First-principles data

The (100) surface of LuNi2B2C (space group I4/mmm) (5.2 Å film) was studied in SevenNet-l3i5 (machine-learned potential), where its surface energy γ equals 1.9 J m⁻².
The (100) surface of orthorhombic PtSi (space group Pnma) (5.7 Å film) was studied in PBE, where its surface energy γ equals 1.4 J m⁻².
Within SevenNet-l3i5 (machine-learned potential), a (100)-oriented MnP surface (space group Pnma, #62) (t_film = 7.7 Å) is found to have a surface energy γ of 2.3 J m⁻².
Within PBE, a (100)-oriented GeSiN2O surface (space group P2_1, #4) (t_film = 19.3 Å) is found to have a surface energy γ of 1.6 J m⁻².
Within SevenNet-0 (machine-learned potential), a (110)-oriented MgGeAs2 surface (space group I-42d, #122) (t_film = 8.4 Å) is found to have a surface energy γ of 0.5 J m⁻².
a (10-10)-oriented MgSn2Br6 surface (space group P-31m, #162) (t_film = 18.2 Å) was studied in LDA, where its surface energy γ equals 0.2 J m⁻².
Within MACE-MPA-0 (machine-learned potential), a (110)-oriented Cu surface (t_film = 3.8 Å) is found to have a surface energy γ of 1.5 J m⁻². Experimentally, Cu (Fm-3m) has a mean surface energy of 1.67 J/m².
a (11-20)-oriented WC-type TaAs surface (t_film = 10.1 Å) was studied in PBE (remark: doubtful: it includes the strain energy of another functional's geometry), where its surface energy γ equals 2.0 J m⁻².
a (10-10)-oriented AuAg surface (space group R-3m, #166) (t_film = 5.9 Å) was studied in MACE-MPA-0 (machine-learned potential), where its surface energy γ equals 0.8 J m⁻².
Within PBE+U+D3(BJ), the (0001) surface of InCu3O2 (space group R-3m) (9.8 Å film) (remark: doubtful: it includes the strain energy of another functional's geometry) is found to have a surface energy γ of 0.5 J m⁻².
Within PBE, a (100)-oriented LaSi2NbO8 surface (space group I-4m2, #119) (t_film = 7.0 Å) is found to have a surface energy γ of 0.4 J m⁻².
a (0001)-oriented Ba3GaN3 surface (space group P6_3/m, #176) (t_film = 8.5 Å) was studied in PBEsol, where its surface energy γ equals 0.4 J m⁻².
a (100)-oriented TiTaGe2Si2 surface (space group C2, #5) (t_film = 8.6 Å) was studied in PET-OMAD-S (machine-learned potential), where its surface energy γ equals 1.8 J m⁻².
The (11-20) surface of InGaNAs (space group P3m1) (3.7 Å film) was studied in RPBE+D3 (remark: doubtful: it includes the strain energy of another functional's geometry), where its surface energy γ equals 0.2 J m⁻².
The (100) surface of Cd2HgSSe2 (space group Imm2) (6.4 Å film) was studied in PBEsol, where its surface energy γ equals 0.3 J m⁻².
Within r2SCAN+rVV10, a (001)-oriented W2MoSi6 surface (space group C222, #21) (t_film = 6.6 Å) (remark: doubtful: it includes the strain energy of another functional's geometry) is found to have a surface energy γ of 2.5 J m⁻².